First-principles data

| Formula | Space group | Case | Functional | Result | experiment |
|---|---|---|---|---|---|
| Hf2 In1 Nb2 | P4/nmm | - | PBEsol | average volume per atom 20 Å³ per atom | - |
| Be4 Cu3 Ni1 | Im-3m | spin-orbit: if heavy | r2SCAN with the coupling to phonons | r2SCAN electronic specific heat coefficient γ, including any spin-orbit correction 7.88 mJ/(mol K²) | - |
| O4 Pt1 V1 | Pc | - | r2SCAN+U | theoretical density 8.39 g/cm^3; formation energy with respect to competing phases 63 meV/atom | - |
| ScHf3B8 | P6/mmm | - | r²SCAN | theoretical density 9.32 g/cm^3; formation energy with respect to competing phases -5 meV/atom; cohesive energy (E_coh) 7.11 eV atom⁻¹; total DOS at the Fermi energy 0.13 per eV per atom | - |
| Cl3 Cs2 Ge1 I1 | Pnma | - | r2SCAN+rVV10 | shear modulus G 6 GPa; Young's modulus (Y) 16 GPa | - |
| Ba3WC3 | P63 | - | r²SCAN | average volume per atom 27 Å³ per atom | - |
| Be1 Pd2 S3 | C2/m | - | r²SCAN | theoretical density 4.73 g/cm^3; formation energy with respect to competing phases 70 meV/atom; cohesive energy (E_coh) 4.11 eV atom⁻¹ | - |
| Ta2 Tc1 W1 | Fm-3m | spin-orbit: if heavy | the bands' velocities (r2SCAN, with PBEsol's spin-orbit correction) | r²SCAN intraband plasma frequency with spin-orbit coupling correction, if any 6.31 eV | - |
| H3 K1 Ni1 | Pm-3m | - | r²SCAN | theoretical density 3.43 g/cm^3; formation energy with respect to competing phases 160 meV/atom; cohesive energy (E_coh) 2.61 eV atom⁻¹ | - |
| Ge1 P1 S1 | P222₁ | - | r²SCAN | shear modulus G 15 GPa; Young's modulus (Y) 36 GPa | - |
| Al9 Bi2 Ca1 Sb7 Te1 | R3m | - | r²SCAN | average volume per atom 30 Å³ per atom | - |
| Cl1 F3 Ge1 Zn1 | P2₁3 | - | HSE06 | computed band gap 5.5 eV | - |
| B3 Li3 Nd2 O9 | P2₁/c | - | r2SCAN+rVV10 | shear modulus G 47 GPa; Young's modulus (Y) 124 GPa | - |
| HfTiO4 | I41/amd | - | r2SCAN+U | computed band gap 4.2 eV | HfTiO4 (orthorhombic, Pbcn): optical gap 3.42 eV (nanostructure, nanocrystalline sputtered film, allowed indirect transition, optical transmission) |
| ReIrSi2 | P21 | - | r²SCAN | shear modulus G 80 GPa; Young's modulus (Y) 213 GPa | - |
| Pd6 Se2 Si1 | P-62m | - | PBEsol | shear modulus G 24 GPa; Young's modulus (Y) 67 GPa | - |
| Cu2HgSnSe2S2 | C2 | - | r²SCAN | magnetic moment per atom 0.0 μB per atom | - |
| Fe3 Mn2 Ni3 | R-3m | start: PBEsol | G₀W₀@PBEsol | G0W0/PBEsol hot-electron lifetime at 2 eV 2.8 fs; electron inelastic mean free path at 2 eV (G0W0 on top of PBEsol) 0.7 nm; hole lifetime at 2 eV (G0W0 on PBEsol) 2.9 fs; hot-hole inelastic scattering length at 2 eV by G0W0 starting from PBEsol 0.4 nm; electron inelastic mean free path at 5 eV (G0W0 on top of PBEsol) 0.9 nm; majority-to-minority electron IMFP ratio λ↑/λ↓ at 2 eV from G₀W₀ with a PBEsol starting point 35.0 | - |
| Ac1 Bi1 O4 | Cmc2₁ | - | HSE06 | computed band gap 2.3 eV | - |
| zinc titanium nitride | I-42d | - | Meep, on r2SCAN with the gap of HSE06 | wire grid polarizer contrast ratio at 248 nm 48.8 dB; WGP transmittance at 248 nm 30 % | - |
| PtNbO2 | P-6m2 | - | r²SCAN | magnetic moment per atom 0.0 μB per atom | - |
| Al3 Ba1 | Cmcm | - | r²SCAN | theoretical density 3.45 g/cm^3; formation energy with respect to competing phases 28 meV/atom; cohesive energy (E_coh) 3.46 eV atom⁻¹; total DOS at the Fermi energy 0.39 per eV per atom | - |
| beta-bismuth sesquioxide | - | - | DD-RSH-CAM with spin-orbit coupling | computed smallest vertical gap relative to the band gap Eg, both from DD-RSH-CAM 0.00 eV | - |
| Ca1 P2 Sr1 Zn1 | Cmc2₁ | - | HSE06 | computed minimum vertical gap between the valence and conduction bands 1.65 eV; bandgap calculated with spin–orbit coupling (SOC) 1.22 eV; theoretical density 3.47 g/cm^3; formation energy with respect to competing phases 63 meV/atom | - |
| Ga2 In1 P3 | Cmc2₁ | - | r2SCAN+rVV10 | theoretical density 4.42 g/cm^3; formation energy with respect to competing phases 15 meV/atom; cohesive energy (E_coh) 3.67 eV atom⁻¹ | - |
| Bi1 Ca1 Li6 Sb2 | Immm | spin-paired calculation | r²SCAN | shear modulus G 20.8 GPa; Young's modulus (Y) 50.6 GPa | - |
| Be3 Se4 Zn1 | I-42m | temperature: 300 | Boltzmann equation in PET-MAD, on a structure that the potential relaxed and DFT didn't | isotropic average of the lattice thermal conductivity κl at 300 K from MLP-based BTE calculations 27.42 W m⁻¹ K⁻¹; κph at 300 K along the most thermally conductive direction, from the BTE using a machine learning potential (MLP) 28.62 W m⁻¹ K⁻¹; Boltzmann-transport lattice thermal conductivity κl along the poorest-conducting direction at 300 K from a machine-learned force field 25.02 W m⁻¹ K⁻¹; κph anisotropy ratio (max/min, 300 K, MLFF + BTE) 1.14; mean phonon thermal conductivity κph at 300 K for isotopically pure material (Boltzmann transport, machine-learned force field) 31.59 W m⁻¹ K⁻¹; avg. phonon linewidth/frequency (300 K, BTE, ML potential) 0.43 % | - |
| B1 Be2 Cu1 S4 | Pmn2₁ | - | r²SCAN | theoretical density 3.20 g/cm^3; formation energy with respect to competing phases 4 meV/atom; cohesive energy (E_coh) 4.50 eV atom⁻¹ | - |
| Fr2 O3 Si1 | C2/m | (11-2) surface | PBEsol | surface energy γ 0.2 J/m2 | - |
| Ca2 F2 O2 | C2/m | - | the Bethe-Salpeter equation for an X-ray absorption spectrum (on r2SCAN's bands) | X-ray absorption cross section at the first maximum of the oxygen K edge from the Bethe–Salpeter equation 5.10 Mb | - |
| Mg6GeSb | P4/nmm | (115) surface | r²SCAN | WF 3.6 eV | - |
| HgBe4Te5 | I-4 | (312) surface | r²SCAN | surface energy γ 0.3 J/m2 | - |